Formula, Symmetry, System, Theory, Result
tetragonal Zr₄NiCu(101), P4/mcc, film 4.0 angstroms in thickness, DFT-PBEsol, surface energy 1.90 J/m2
hexagonal Mg₃Pd₂Ag₃(101̄0), P6̄2m, film 6.3 angstroms in thickness, DFT (r2SCAN), computed band gap 0.00 eV
CsCl-type IrAl, -, "Sc_{Ir}, substituted fraction x = 1/16", DFT-PBEsol, substitution energy 1.76 eV
monoclinic Sn₃Ge₄, Cm, -, DFT-PBEsol, density of states within about 0.4 eV of the Fermi level 0.112 states/eV per atom